First-principles data

1. Cd$_2$ZnHg$_5$S$_2$Te$_6$ (Cm, no. 8): SevenNet-0 (machine-learned potential) ΔE$_f$ -0.3 eV per atom
2. In$_4$AlAs$_3$Sb$_2$(010) slab (Cm, no. 8), 4.4 Å film: r2SCAN E$_{vac}$ − E$_{CBM}$ 3.6 eV
3. Fe$_3$GaSi$_2$ (P6/mmm, no. 191), Ga$_{Si}^{×}$, 36-atom cell: r2SCAN average nearest-neighbor outward relaxation at the defect site 0.044 Å, largest atomic shift in the host crystal 0.046 Å
4. AlGeSe (C2/m): r2SCAN+D3(BJ) cell length a 6.673 Å, unit cell dimension b 3.858 Å, length of lattice vector c 11.47 Å, calculated density 4.096 g/cc, nearest-neighbor distance averaged over all atoms 2.435 Å, average distance between Al and its 4 nearest neighbours 2.461 Å
5. Y$_3$PtIn$_5$ (P31m, no. 157), Zn$_{In}$ (9-fold site), 1 in 15: r2SCAN+rVV10 D(E) averaged from about 0.4 eV below to about 0.4 eV above E$_F$ 0.297 states/eV per atom
6. Ag$_4$Al$_3$InSe$_8$ (C2, no. 5): PET-OMat-S (machine-learned potential) Voigt–Reuss–Hill shear modulus 15.66 GPa, Hill-averaged Young's modulus 42.49 GPa, highest phonon frequency at q = 0 for the cell used in the calculation 344.7 cm-1, mixing energy relative to AgInSe$_2$ and AgAlSe$_2$ in the I-42d structure 3.885 meV per atom, Hill-averaged Poisson ratio 0.357, polycrystalline longitudinal sound velocity 3.753 km/s
7. Y$_5$PtAu$_4$(101) slab (P4/mmm, no. 123), 6.9 Å film: HSE12s work function 3.3 eV
8. RbRuF$_6$, (11-20)-oriented film, about 8 Å thick, with Br for the outermost F: HISS E$_{vac}$ − E$_{CBM}$ 5.9 eV